Task: estimate the r2SCAN result for Pt4Pd4ZnAg (C2/m).
Answer: average distance from Zn to its 12 nearest neighbors 2.768 angstrom and average distance from Ag to its 12 nearest neighbors 2.776 angstrom

Task: estimate the PBEsol result for Ni6Au3ZnCu2 (C2/m).
Answer: average distance from Zn to its 12 nearest neighbors 2.602 angstrom and average distance from Cu to its 12 nearest neighbors 2.596 angstrom